DFT results

ordered W0.75Mo0.25SeS (space group No. 187), at 300 K by r2SCAN+rVV10 → phonon frequency below which 50% of the heat is carried 89 1/cm, phonon frequency below which 90% of the heat is carried 132 1/cm
La2 O7 Ti2 (space group No. 12), at 300 K by r2SCAN meta-GGA → phonon frequency below which 50% of the heat is carried 56 1/cm, phonon frequency below which 90% of the heat is carried 244 1/cm
Bi2 Se3 (space group No. 164), at 300 K by r2SCAN+rVV10 → phonon frequency below which 50% of the heat is carried 27 1/cm, phonon frequency below which 90% of the heat is carried 96 1/cm
Cr1 Cs1 O7 P2 (space group No. 14), at 300 K by r2SCAN+U → phonon frequency below which 50% of the heat is carried 62 1/cm, phonon frequency below which 90% of the heat is carried 325 1/cm
Cu1 O6 Pt1 W1 (space group No. 7), at 600 K by r2SCAN meta-GGA → phonon frequency below which 50% of the heat is carried 64 1/cm, phonon frequency below which 90% of the heat is carried 176 1/cm
Cu1 O10 P2 Ti2 (space group No. 14), at 600 K by r2SCAN meta-GGA → phonon frequency below which 50% of the heat is carried 74 1/cm, phonon frequency below which 90% of the heat is carried 417 1/cm
Mn2Ge3O8 (space group C2/m), at 300 K by r2SCAN+U → phonon frequency below which 50% of the heat is carried 77 1/cm, phonon frequency below which 90% of the heat is carried 183 1/cm
Cl6 Mo1 Na3 (space group No. 163), at 300 K by r2SCAN+U+rVV10 → phonon frequency below which 50% of the heat is carried 30 1/cm, phonon frequency below which 90% of the heat is carried 116 1/cm
Ag1 Al1 Te4 Zn2 (space group No. 121), at 300 K by r2SCAN+rVV10 → phonon frequency below which 50% of the heat is carried 26 1/cm, phonon frequency below which 90% of the heat is carried 72 1/cm
cubic perovskite BaNbO3 (space group Pm-3m), at 600 K by r2SCAN meta-GGA → phonon frequency below which 50% of the heat is carried 88 1/cm, phonon frequency below which 90% of the heat is carried 379 1/cm
F6 Fe1 Na1 Rb2 (space group No. 225), at 300 K by r2SCAN+U → phonon frequency below which 50% of the heat is carried 48 1/cm, phonon frequency below which 90% of the heat is carried 170 1/cm
AlB2-type ZrB2 (space group P6/mmm), at 300 K by r2SCAN meta-GGA → phonon frequency below which 50% of the heat is carried 141 1/cm, phonon frequency below which 90% of the heat is carried 233 1/cm
spinel ZnCo2O4, at 300 K by r2SCAN+U → phonon frequency below which 50% of the heat is carried 96 1/cm, phonon frequency below which 90% of the heat is carried 264 1/cm
ordered TiGe0.5Si0.5 (space group No. 11), at 600 K by r2SCAN meta-GGA → phonon frequency below which 50% of the heat is carried 102 1/cm, phonon frequency below which 90% of the heat is carried 226 1/cm
Hf1 O2 (space group No. 31), at 300 K by r2SCAN meta-GGA → phonon frequency below which 50% of the heat is carried 70 1/cm, phonon frequency below which 90% of the heat is carried 290 1/cm
La2 Mg1 O2 Se2 (space group No. 115), at 300 K by r2SCAN meta-GGA → phonon frequency below which 50% of the heat is carried 71 1/cm, phonon frequency below which 90% of the heat is carried 331 1/cm